According to DFT-r2SCAN, indium monophosphide (F-43m) (sheared along [-1-12] on (111), cell otherwise free to relax) (remark: past the first instability in r2SCAN) has a minimum phonon frequency over q-points commensurate with a small supercell at a shear strain of 31.5% (excluding acoustic modes at Γ, imaginary given as negative) of 0.96 THz.
According to r2SCAN+rVV10, a single Mo adatom on one pseudomorphic layer of Al grown on Ru(0001) (remark: functionals disagree on its spin; the added element's arrangement is assumed) has a shortest adatom–Al bond length at the global-minimum site of 2.55 Å, a vertical distance above the outermost atom of the clean surface, at the minimum-energy site of 1.94 Å and an unsigned Hirshfeld spin moment of the adatom in its ground-state adsorption site of 2.95 μB.
According to r2SCAN+rVV10//rev-vdW-DF2, the reaction Mo(CH2CHCH2)Cp(CO)2* → MoCp(CO)2* + CH2CHCH2* on Mo(110) precovered with 1.7 CH2CHCH2 per nm² (slab cell with a surface area of 1.75 nm²) (remark: the same calculation in rev-vdW-DF2 missed its lab check on clean surfaces' barriers) has an E_a,app (from the gas-phase reactant) of -5.02 eV.
At the HSE06 on r2SCAN geometries level, an O atom (neighbours In at 2.10 Å (which has 5 O), In at 2.12 Å (5 O), In at 2.13 Å (5 O); 2.85 Å from the defect) at an O vacancy (charge +2; the missing O was bonded to 1 In, 1 Ga and 1 Zn; nearest metals Zn at 2.3 Å, In at 2.6 Å, Ga at 2.7 Å, Zn at 3.2 Å and In at 3.4 Å) in amorphous InGaZnO4 (remark: such values missed their lab check; a learned potential made the glass) shows a ¹⁷O QCC (C_Q) of 6.18 MHz and an asymmetry parameter η of the electric field gradient tensor of 0.56.
At the DFT-PBEsol level, the band of the bend of OH bonded to Si (the 3rd highest in wavenumber of 3 such; 3 modes per cell) at the reacting site after the step O-H* + Hf(OMe)4 → O-Hf(OMe)3* + MeOH on (101)-oriented alpha-cristobalite SiO2 with 4.9 Q3 Si-OH surface sites per nm² (1.6 nm² per periodic cell) (remark: such values missed their lab check in r2SCAN+rVV10; the product may have lower forms) shows an intensity-weighted average harmonic wavenumber of 890 1/cm.
According to transition-state theory on r2SCAN+rVV10, the reaction SiMe3(NMe2) → SiC4H12N* + CH3* (SiMe3(NMe2) = (dimethylamino)trimethylsilane) on bare amorphous Al2O3 (1.11 nm² cell, gas at 10 Pa) (remark: this method missed its lab check on sticking probabilities; one patch of a glass that a learned potential made; with estimated vibrations) has a lg(r_net / s⁻¹) per site, competing pathways excluded, T = 150 °C of 0.9, a lg(r_net / s⁻¹) per site, competing pathways excluded, T = 250 °C of 3.0, a lg(r_net / s⁻¹) per site, competing pathways excluded, T = 350 °C of 3.8 and a lg(r_net / s⁻¹) per site, competing pathways excluded, T = 450 °C of 3.0.
According to CCSD(T)//ωB97X-D3(BJ), the gas-phase dissociation FeI2 → FeI + I (remark: not checked against measurements; a ground state's spin is unsure) has a dissociation energy at 0 K of 3.35 eV.
According to DFT-r2SCAN, a Zn atom (with a share of the trapped electrons; neighbours O at 1.96, 2.05 and 2.07 Å; nearest metal In at 2.67 Å; 2.99 Å from the defect) at interstitial H (charge -1; as a hydroxyl; nearest metals Ga at 2.4 Å, Zn at 2.6 Å, In at 2.9 Å, Zn at 3.0 Å and Zn at 3.0 Å) in non-crystalline In–Ga–Zn oxide with [In]:[Ga]:[Zn] = 1:3:2 (remark: not checked against measurements; a learned potential made the glass; metals trap two of the electrons, and in HSE06 such forms are almost never as stable as charge +1; includes a lasting rearrangement of the glass; without the cell's charged background, about 0.2 eV higher per unit of positive charge; with the core hole its sign may differ) has an initial-state Zn 1s core-level binding energy shift relative to the Zn average in the defect-free film of 0.92 eV and a Zn 1s BE shift (initial state only, same atom, defective minus pristine) of 0.50 eV.